At the PET-OMAD-S (machine-learned potential) level, orthorhombic Y2TaNb3Ge4 (yttrium tantalum niobium germanide) (C222) shows a shear sound speed (polycrystalline) of 2.084 km s⁻¹ and a θD from the mean sound velocity of 262.0 K. According to r²SCAN, monoclinic FeCsI2Br (C2/m) has a shear sound speed (polycrystalline) of 0.931 km s⁻¹ and a θD from the mean sound velocity of 88.72 K. At the PET-OMat-S (machine-learned potential) level, tetragonal intermetallic Pt6CuNi3Al6 (I4mm) shows a shear sound speed (polycrystalline) of 2.202 km s⁻¹ and a θD from the mean sound velocity of 304.3 K. At the MACE-MPA-0 (machine-learned potential) level, Ca4As7P (Cm) shows a shear sound speed (polycrystalline) of 2.417 km s⁻¹ and a θD from the mean sound velocity of 283.2 K.